{"compound": "RhIrIn4", "space_group": "P4/mmm", "method": "r²SCAN", "G-modulus [GPa]": 49.6, "modulus of elasticity in tension [GPa]": 130, "Poisson ratio": 0.31, "ρ [g/cm3]": 9.82, "modulus of hydrostatic compression [GPa]": 114, "universal elastic anisotropy (A_U)": 0.80}
{"compound": "Sc8Ga2Bi", "space_group": "C2/m", "method": "r²SCAN", "density of states at the Fermi energy including spin-orbit interaction [per eV per atom]": 0.75}
{"compound": "(NH4)2CrO4", "space_group": "C2/m", "method": "r2SCAN+rVV10", "electron DOS mass m_de [m_e]": 3.2, "effective density of states in the conduction band at 300 K [cm^-3]": 1.5e+20, "energy distance from the lowest conduction band to the next [eV]": 0.10, "effective mass of a hole (m*_h) [m_e]": 6.0, "DOS effective mass m*_DOS (holes) [m_e]": 4.9, "effective density of states for holes at T = 300 K [cm^-3]": 2.8e+20}
{"compound": "BaSrCuO3", "space_group": "Imm2", "method": "r²SCAN", "elastic stiffness C11 [GPa]": 148, "elastic stiffness C12 [GPa]": 58.0, "elastic stiffness C13 [GPa]": 60.6, "elastic stiffness C22 [GPa]": 173, "elastic stiffness C23 [GPa]": 73.6, "elastic stiffness C33 [GPa]": 183}